Simulation summary

Within MACE-MPA-0 (machine-learned potential), Hf2NO (R-3m) is found to have a mean atomic volume of 12 Å3/atom.